Computed values

When a neutral Ba vacancy (8-fold site) in tetragonal Ba₃SnS₅ (I4/mcm, #140) (36-atom supercell) is calculated with PBEsol0 (remark: doubtful), the total spin magnetic moment of the cell is 2 Bohr magnetons.
We ran LDA on L11 NiCu(10-10) (t_film = 3.5 Å) and found that its density of states N(E) averaged over approximately EF ± 0.2 eV is 1.418 states/eV per atom.
We ran PBEsol on rhombohedral ordered Sc₀.₈In₀.₂N (R-3m, #166) and found that its Hill-averaged shear modulus GH is 139.1 GPa, its E_Hill is 340.9 GPa, its stiffness matrix element C11 is 415.5 GPa and its stiffness matrix element C12 is 109.3 GPa.
When monoclinic Sn₂Si₂Ge₃C(010) (Cm, #8) (t_film = 7.8 Å) is calculated with r2SCAN, the density of states N(E) averaged over approximately EF ± 0.2 eV is 0.298 states/eV per atom.